Calculated properties

Compound & Method & Remark & Result \\
\hline
CsPbCl$_{3}$(110) on a HoAuSn(110) substrate & r2SCAN+rVV10 & - & W$_{sep}$ 1.04 J/m²; shortest interatomic distance across the interface 2.62 Å; interface dipole barrier 0.29 eV \\
SrN$_{2}$O$_{6}$(100) on an InPO$_{4}$(011) substrate & r2SCAN+rVV10 & - & W$_{sep}$ 0.88 J/m²; shortest interatomic distance across the interface 2.22 Å; interface dipole barrier -0.05 eV \\
SnO$_{2}$(101) on a BaWO$_{4}$(101) substrate & r2SCAN+rVV10 & - & W$_{sep}$ 0.90 J/m²; shortest interatomic distance across the interface 2.09 Å; interface dipole barrier 2.42 eV \\
Pb(100) on a Zr$_{3}$GeO$_{8}$(001) substrate & r2SCAN+rVV10 & this method failed a lab check: work of separation & W$_{sep}$ 0.39 J/m² \\